DFT results

- KNbO3/YSc0.5In0.5O3 on Ba0.5Sr0.5TiO3(001): a dielectric-dependent hybrid+SOC valence band step from the second layer to the first layer 0.177 eV, theoretical energy gap of the first layer 2.94 eV, theoretical energy gap of the second layer 6.50 eV